an O vacancy with added SH near the interface of amorphous HfO2 on amorphous In2O3, 0.6 Å into the amorphous In2O3 from interface 1
functional: TASK
remark: one site in one model; shallow levels aren't counted; the passivant doesn't stay bonded at the defect; includes a wider rearrangement of the stack; a more oxidized form may be more stable; its depth differs with its charge
lowest-formation-energy charge state with the Fermi level at the valence band edge of amorphous In₂O₃: 6 e